Q: What does DFT-LDA give for a 2D sheet of MoS2 (uniaxial strain of +1% parallel to the shortest primitive vector)?
A: The effective mass of electrons is 0.44 m₀.

Q: What does DFT (PBE) give for Sn2LaTaO6 (Pmm2, orthorhombic)?
A: The effective mass of electrons is 0.39 m₀.

Task: estimate the r2SCAN meta-GGA result for Sc3Al2InN6 (P1) (P1 order).
Answer: effective mass of electrons 0.53 m₀

Q: What does DFT (PBE) give for KAl2TaO6 (P4mm) (remark: doubtful: the gap is so narrow that the bands may be inverted)?
A: The effective mass of electrons is 0.38 m₀.

Q: What does PBE+D3(BJ) give for In4Ga4S3Se5 (P3m1, trigonal)?
A: The effective mass of electrons is 0.12 m₀.

Task: estimate the DFT (PBEsol) result for ScTlSe2 (R-3m, rhombohedral).
Answer: effective mass of electrons 0.74 m₀

Task: estimate the r2SCAN meta-GGA result for ScPO4 (I-4, tetragonal) (+1.6% biaxial strain parallel to (001)) (remark: doubtful).
Answer: effective mass of electrons 0.87 m₀

Q: What does DFT-LDA give for CaS2 (I4/mmm)?
A: The effective mass of electrons is 0.54 m₀.